First-principles data

According to GGA-PBEsol, SrO (strontium oxide) (space group Fm-3m, no. 225) (on the lattice of BaO) has a mean electron mass of 0.30 m_e. As measured, unstrained SrO (phase not stated) has an electron mass of 0.54 m_e (600 to 700 K, Hall mobility).
According to SCAN, TiSiO4 (titanium orthosilicate) (space group P2, no. 3) (-3.6% uniaxial strain along [010]) has a mean electron mass of 1.96 m_e.
According to GGA-PBE, Pb3HfTi2O9 (space group Cm, no. 8) has a mean electron mass of 0.88 m_e.
At the WC level, α-quartz GeO2 (space group P3221) shows a mean electron mass of 0.40 m_e.
At the GGA-PBEsol level, ordered Mg0.5Cd0.5Te (space group R3m, no. 160) (-0.75% biaxial strain in the (0001) plane) shows a mean electron mass of 0.11 m_e.
According to GGA-PBEsol, 8H-zinc sulfide (space group P63mc, no. 186) has a mean electron mass of 0.17 m_e. When ZnS (hexagonal (C6v)) is measured, the electron mass is 0.28 m_e (single crystal).
According to PBE+D3(BJ), LaLuAl2O6 (space group I-42m, no. 121) has a mean electron mass of 0.75 m_e.
According to GGA-PBEsol, InGa3P3As (space group Cm, no. 8) (-1% biaxial strain in the (001) plane) has a mean electron mass of 0.09 m_e.
At the PBE+D3 level, SiSe2 (silicon diselenide) (space group Ibam, no. 72) (-2.4% uniaxial strain along [001]) shows a mean electron mass of 0.73 m_e.
According to mBJ, SnSi2O6 (space group C222, no. 21) (on the lattice of GeSi2O6) has a mean electron mass of 0.88 m_e.
According to GGA-PBEsol, Ga3AlP3As (space group Cm) (+3% uniaxial strain along [010]) has a mean electron mass of 0.41 m_e.
According to revTPSS, SnPb4SeTe4 (space group R3m) (remark: doubtful) has a mean electron mass of 0.13 m_e.
According to GGA-PBE, LiSrIn3P4 (space group P-43m, no. 215) has a mean electron mass of 0.06 m_e.
At the GGA-PBE level, InSc3O6 (space group Cm, no. 8) (+2.4% biaxial strain in the (010) plane) shows a mean electron mass of 0.59 m_e.
According to DFT-LDA, Ga5AlP3As3 (space group Cm) (+2% uniaxial strain along [100]) has a mean electron mass of 0.08 m_e.
According to GGA-PBEsol, AlInO3 (space group R3c, no. 161) (+1.6% biaxial strain in the (0001) plane, other dimensions held) has a mean electron mass of 0.27 m_e.
According to GLLB-SC, ordered GeS0.5Se0.5 (space group P21/c, no. 14) has a mean electron mass of 0.30 m_e.
According to GGA-PBE, ordered Hf0.5Zr0.5O2 (space group Pc, no. 7) (on the lattice of HfTiO4) has a mean electron mass of 0.81 m_e.
According to r²SCAN, cubic strontium stannate (at 16 GPa) has a mean electron mass of 0.27 m_e.
According to DFT-LDA, GaPO4 (gallium phosphate) (space group I-4, no. 82) (+1.2% uniaxial strain along [110]) has a mean electron mass of 1.04 m_e.
At the DFT-LDA level, SnCSiO6 (space group P2, no. 3) shows a mean electron mass of 0.64 m_e.
At the r2SCAN+rVV10 level, YInO3 (yttrium indium oxide) (space group R32, no. 155) shows a mean electron mass of 0.34 m_e.
According to PBE+D4, Ga2AlN3 (space group P63mc, no. 186) (+2.25% shear strain between [0001] and [11-20]) has a mean electron mass of 0.22 m_e.
At the GLLB-SC level, Ta3VO10 (space group Pm, no. 6) (+1.6% biaxial strain in the (001) plane) (remark: doubtful) shows a mean electron mass of 3.26 m_e.